Task: estimate the hybrid DFT (HSE06) result for the point defect Rh_Mg in periclase (MgO) (charge +2, spin 1/2, about D4h symmetry, nucleus: Mg with 6 O at 2.05 to 2.15 Å, 3.03 Å from the atom with the most spin, mean of 4 alike).
Answer: ²⁵Mg NQCC -2.78 MHz, asymmetry parameter of the electric-field-gradient (EFG) tensor 0.22, spin density integrated over the atom's Voronoi cell 0.003 electrons, spin-up minus spin-down s occupation in the atom's PAW sphere 0.001 electrons and spin-up minus spin-down p occupation in the atom's PAW sphere 0.001 electrons

Q: What does hybrid DFT (HSE06) give for Mg_Si-Be_Si in 4H-SiC in P6₃mc (4H polytype, charge 0, spin 1, on the hexagonal site of Si and the hexagonal site of Si, about C1 symmetry, nucleus: Mg with 4 C at 2.13 to 2.16 Å, part of the defect, 2.13 Å from the atom with the most spin) (remark: may be spin-contaminated)?
A: The ²⁵Mg NQCC is -4.04 MHz, the asymmetry parameter of the electric-field-gradient (EFG) tensor is 0.51, the spin density integrated over the atom's Voronoi cell is 0.137 electrons, the spin-up minus spin-down s occupation in the atom's PAW sphere is -0.009 electrons, the spin-up minus spin-down p occupation in the atom's PAW sphere is 0.049 electrons and the d-projected spin magnetization within the atom's PAW sphere is 0.017 electrons.